[HSE06 with spin–orbit coupling] K2Mg(CO3)2 (space group R-3m), p-type carriers: thermopower at 600 K for a doping level of 1e+18 cm⁻³ = 699 μV/K, thermopower at 600 K for a doping level of 1e+19 cm⁻³ = 501 μV/K, thermopower at 600 K for a doping level of 1e+20 cm⁻³ = 304 μV/K, thermopower at 600 K for a doping level of 1e+21 cm⁻³ = 118 μV/K
[r2SCAN] Zn2Ga2O5 (space group R3m), temperature: 300 K: a-axis lattice thermal conductivity = 11 W/(m K), lattice thermal conductivity along the b axis = 11 W/(m K), lattice thermal conductivity along [001] = 9.2 W/(m K)